Q: What does SCAN give for LaMnGa3 (Pm-3m)?
A: The formation energy is -0.48 eV/atom.

Experiment gives NiMoO4 (C2/m) a formation enthalpy of -251.3 kcal/mol, or -1.816 eV/atom (298 K).
Q: What does r2SCAN+U give for NiMoO4 (P-421m)?
A: The formation energy is -1.69 eV/atom.